First-principles data

We ran transition-state theory on PBEsol with r2SCAN+rVV10's prefactor on a single Cu adatom on Al(111) with Zr in a quarter of its top layer (remark: not checked against measurements; the adatom is metastable, as it's lower once it enters or rearranges the surface; the added element's arrangement is assumed) and found that its k$_{hop}$ per path along the easiest direction (T = 25 °C) is 7.8e+10 s⁻¹ and its k$_{hop}$ per path along the easiest direction (T = 100 °C) is 1.7e+11 s⁻¹.